According to MACE-MPA-0 (machine-learned potential), rhombohedral Ta4Mo2RuCo (space group R-3m, #166) (+2% (0001) biaxial strain) has a strain energy of 16.28 meV/atom and a direction-averaged in-plane stress σip (positive for tension) of 7.989 GPa.
At the MACE-MPA-0 (machine-learned potential) level, FeCoB2 (space group P21/m) (+3.6% shear strain between [100] and [010]) shows a strain energy of 6.905 meV/atom and a σ_shear of 7.909 GPa.
According to PBEsol, monoclinic YGaAlN3 (space group Cm, #8) (under +3% shear between [001] and [100]) has a strain energy of 3.206 meV/atom and a σ_shear of 2.688 GPa.
According to LDA, zinc-blende CdTe (-4.5% axial strain along [111] at fixed cross-section) has a strain energy of 15.84 meV/atom and a uniaxial stress (+ tensile, − compressive) of -3.401 GPa.
According to PET-OMat-S (machine-learned potential), a sheet of NbWTe4 (+2% biaxial strain in its plane) has a strain energy of 6.585 meV/atom and an avg. in-plane σ2D (tension > 0) of 1.362 N/m.
According to PBE, orthorhombic WCrGe2Si2 (space group Amm2, #38) (+2% equibiaxial strain in (100), other strain components zero) has a strain energy of 14.72 meV/atom and a direction-averaged in-plane stress σip (positive for tension) of 8.185 GPa.
At the r²SCAN level, cubic NaSrIn3P4 (space group P-43m, #215) (+2% (001) biaxial strain) shows a strain energy of 4.795 meV/atom and a direction-averaged in-plane stress σip (positive for tension) of 1.374 GPa.
According to PET-OMat-S (machine-learned potential), AlBiFe2O6 (space group R3) (+3% uniaxial strain along [0001]) has a strain energy of 5.119 meV/atom and a uniaxial stress (+ tensile, − compressive) of 4.655 GPa.